HfNiP [Pnma] by GGA-PBE → total magnetic moment per atom 0.0 μ_B/atom
PtZrTaNbS<sub>8</sub> [P2/m, No. 10] by r2SCAN+rVV10 (remark: doubtful: it includes the strain energy of another functional's geometry) → formation energy per atom -1.1 eV/atom
AlGaNAs [Pm, No. 6] by r²SCAN → V/N 18 Å³ per atom
ordered AlAs<sub>0.5</sub>Sb<sub>0.5</sub> [Pmn2<sub>1</sub>, No. 31] by PET-OMat-S (machine-learned potential) → V/N 27 Å³ per atom
Mg<sub>2</sub>Br<sub>3</sub>F, nanosheet by GGA-PBEsol → theoretical band gap 2.3 eV
Bi<sub>2</sub>VSbO<sub>8</sub> [I-4, No. 82] by GGA-PBEsol (remark: doubtful) → electron effective mass m* 2.74 mₑ
ordered HgS<sub>0.5</sub>Se<sub>0.5</sub> [P3m1, No. 156] by PET-OMat-S (machine-learned potential) → bulk elastic modulus 45 GPa
Ba<sub>2</sub>SrNb<sub>3</sub>O<sub>9</sub> [P-3m1, No. 164] by MACE-MPA-0 (machine-learned potential) → single-crystal elastic constant C44 87.36 GPa, polycrystalline Poisson's ratio ν (Hill average) 0.304, polycrystalline longitudinal sound velocity 6.436 km s⁻¹, polycrystalline transverse sound velocity 3.413 km s⁻¹, Debye temperature from elastic constants 470.6 K
BiSbAs2O10 [P-1], +2% biaxial strain in the (100) plane by GGA-PBE → V/N 15 Å³ per atom
In5AlP4As2 [P3m1] by r²SCAN → electron effective mass m* 0.08 mₑ
GaAlAs2 [Cm], +2% biaxial strain in the (001) plane, other dimensions held by PBE0@PBE → theoretical lowest direct bandgap 1.939 eV
NbRu2Pt [Fm-3m] by PET-MAD-S 1.6 (machine-learned potential) → wavenumber of the lowest-lying optical phonon at the Brillouin zone centre (negative if imaginary) 128.8 1/cm
Ti<sub>3</sub>VO<sub>6</sub> [R3, No. 146] by GGA-PBEsol → formation energy per atom -2.9 eV/atom
Y<sub>2</sub>GeSiO<sub>7</sub> [Cm, No. 8] by SevenNet-l3i5 (machine-learned potential) → wavenumber of the lowest-lying optical phonon at the Brillouin zone centre (negative if imaginary) 91.53 1/cm
CdFe<sub>2</sub>SiO<sub>6</sub> [P-3m1, No. 164] by GGA-PBEsol (remark: doubtful) → maximum local spin moment 2.828 μB
Cd4Zn2SeS5 [P3m1] by GGA-PBEsol → hole effective mass (harmonic mean over directions) 0.338 mₑ, isotropic shear modulus μ (Hill approximation) 20.02 GPa, Young's modulus E in the Hill approximation 54.29 GPa, single-crystal elastic constant C11 91.81 GPa, single-crystal elastic constant C12 46.19 GPa